We ran r²SCAN+rVV10 with HSE06 band edges on KLaS₂ (0001) deposited on KNdS₂ (0001), coincidence cell 3 (remark: 4f levels left out) and found that its valence-band offset (film minus the substrate) is -0.124 eV and its conduction-band offset (film minus the substrate) is 0.249 eV.